## Mg2ZrIr3 (No. 65)
PBEsol results
ΘD (elastic): 342.9 K

## La3PtCu (No. 12)
PBEsol results
ΘD (elastic): 159.8 K

## BaMnAlIn2 (No. 123)
r2SCAN results
ΘD (elastic): 285.0 K

## Ca5Bi2O2 (No. 123)
LDA results
ΘD (elastic): 316.9 K

## V7WMo4Pd4 (No. 107)
PBEsol results
ΘD (elastic): 395.3 K

## La2HfZrPt2 (No. 72)
PBEsol results
ΘD (elastic): 170.6 K

## Cu3TaNbO8 (P1)
SevenNet-0 (machine-learned potential) results
remark: not the ground state
ΘD (elastic): 344.4 K

## CsRbCu2F6 (No. 97)
HSE03 results
ΘD (elastic): 261.4 K